crystal & symmetry & theory & result \\
\hline
tetragonal sodium tetrabromoaluminate & I41/a & hybrid DFT (HSE06) & calculated least direct gap 5.33 eV \\
cubic Be7B & Fm-3m & DFT (r2SCAN) & net moment 0.00 μB/atom \\
trigonal YZnSbTe & P3m1 & r2SCAN+rVV10 & density 5.52 g/cm³; cohesive energy 3.54 eV/atom \\
orthorhombic IrSCl & Pmmn & r2SCAN+rVV10 & calculated excess of a free layer's least direct gap over its band gap 0.03 eV; depth of a free layer's highest filled level below the vacuum's 5.97 eV; step in the vacuum level across a free layer 0.00 eV; calculated excess of a free layer's band gap over the crystal's 0.17 eV; net moment of a free layer 0 μB per nm² \\